Benchmark for NH4V3O8 (P21/m)

Density. In the lab it is 3.03 g/cm³ (powder). Calculations give 3.08 g/cm³ with r2SCAN+rVV10.